Calculated properties

## beryllium hafnium nitride (BeHf6N4) in No. 12
r²SCAN results
formation energy: -1.37 eV per atom

## Cu2Al2Se3S in No. 5
B3LYP results
formation energy: -0.96 eV per atom